DFT results

r2SCAN+rVV10 predicts that the Zr2PdSb3(001) surface [No. 115] has a work function of 4.9 eV.
r²SCAN gives Ba8In8O19 [Cm] a lattice thermal conductivity along a at 300 K by the Boltzmann equation in r2SCAN of 1.96 W/(m K), a lattice thermal conductivity along b at 300 K by the Boltzmann equation in r2SCAN of 1.70 W/(m K), a lattice thermal conductivity along c at 300 K by the Boltzmann equation in r2SCAN of 2.07 W/(m K), a free path beyond which half of the heat is carried at 300 K by the Boltzmann equation in r2SCAN of 36.8 nm, a mean lattice thermal conductivity with one isotope of each element at 300 K by the Boltzmann equation in r2SCAN of 1.91 W/(m K) and a share of the heat-carrying phonons' scattering that is by four-phonon collisions at 300 K by the Boltzmann equation in r2SCAN of 8.8 %.
a fit to the RPA's screening (on r2SCAN's bands) predicts that Al8BiAs7 [No. 216] has an inverse range of the screening of 1.17 Å⁻¹.
Meep, on r2SCAN predicts that Sc3Ni4Si4 [No. 71] has a contrast of the mask's dense lines of 95.9 % and a mask's difference in best focus between two pitches of 5.8 nm.
r2SCAN+rVV10 predicts that cubic Ti2C has a magnetic moment of 0.0 μB/atom.
r²SCAN gives Zr2CO [No. 15] a phonon-limited resistivity at 300 K along the best direction in r2SCAN of 16.52 μΩ cm.
r²SCAN predicts that AgMg2GaS4 [No. 121] has a shear modulus of 21 GPa and a Young's modulus of 57 GPa.
phonons alone in r2SCAN, at 300 K predicts that CaC [No. 12] has a mean free path of electrons at 300 K in r2SCAN, with any correction for spin-orbit coupling of 7.4 nm and a phonon-limited resistivity at 300 K in r2SCAN, with any correction for spin-orbit coupling of 30.10 μΩ cm.
r²SCAN predicts that LaMg2Ga4 [No. 71] has a formation energy of -0.4 eV/atom.
r²SCAN gives the Mg3Ir2P2(31-1) surface [No. 12] a surface energy of 0.7 J/m2.
r2SCAN+U gives Na2MnTeO6 [R3] a density of 4.50 g/cm³ and an energy above competing phases of 8 meV/atom.
r2SCAN+rVV10, harmonic gives Ga4GeSb2Te [No. 121] a lowest optical phonon at Γ (negative if imaginary) by r2SCAN of 57 cm⁻¹, a highest phonon at Γ without the LO shift by r2SCAN of 275 cm⁻¹, a lowest phonon among the waves that double the cell (negative if imaginary) by r2SCAN of 43 cm⁻¹, a most imaginary phonon (negative, or 0 if there is none) by r2SCAN of 0 cm⁻¹, a top of the phonon spectrum by r2SCAN of 278 cm⁻¹ and a mean phonon frequency by r2SCAN of 150 cm⁻¹.
r2SCAN, for one domain at 0 K gives Cu2MnSiS4 [No. 82] a size of the longitudinal piezoelectric coefficient d along c of 0.0 pC/N.
r2SCAN, without spin-orbit coupling, over all directions gives irarsite (IrAsS) [P213] an electron effective mass of 0.71 m_e.
PBEsol predicts that the Ru3Si7(111) surface [No. 229] has a work function of 4.8 eV.
r2SCAN+U gives the (100) facet of KNi3(PO4)(P2O7) [No. 14] an ionization potential of 7.1 eV.